Task: estimate the rev-vdW-DF2 result for the adsorbed Ta(CH3)2 species on the N-terminated (10-11) facet of ε-phase TaN.
Answer: shortest bond from adsorbate Ta to surface N 1.97 Å, shortest bond from adsorbate Ta to surface Ta 2.81 Å, shortest bond from adsorbate C to surface Ta 2.35 Å, shortest bond from adsorbate H to surface Ta 2.20 Å, longest Ta-C bond length within the adsorbate 2.31 Å and longest C-H bond length within the adsorbate 1.13 Å